Calculated properties

At the DFT (r2SCAN) level, Cl in place of Al at the Σ = 3 (112) symmetric tilt grain boundary (tilt axis [11̄0]) in L1_2 Al₃Sc (substituting on the most compressed Al site, one solute atom per 1.64 nm²) (remark: not checked against measurements) shows a segregation energy from a substitutional site in bulk Al3Sc (negative if bound) of -0.53 eV.